Simulation summary

4H-SiC in P63mc, interstitial Pt, 4H polytype, charge -1, spin 1/2, about C1 symmetry, nucleus: Pt with 3 C at 2.01 to 2.30 Å and 5 Si at 2.13 to 2.60 Å, part of the defect, 2.13 Å from the atom with the most spin by DD-PBE0 on HSE06 geometries (remark: transition-metal guests' couplings missed their lab check) → A_iso(¹⁹⁵Pt) -29.7 MHz, axial component (A∥ − A_iso)/2 of the ¹⁹⁵Pt hyperfine tensor 19.4 MHz